formula  symmetry  case  method  remark  highest optical phonon frequency at Γ [1/cm]
Cu2Ga2STe3  C2  -1% biaxial strain in the (001) plane  HSE06  without LO-TO splitting  319
hexagonal Mo1 N2  P-6m2, #187  biaxially strained by -3% in the (0001) plane  PET-MAD-S 1.6 (machine-learned potential)  without LO-TO splitting  1527